a cubic sodium platinum hydride Na₂PtH₆(111) slab (Fm3̄m, no. 225) (film thickness 12.5 Å) was studied in DFT (LDA), where its surface energy equals 0.25 J/m².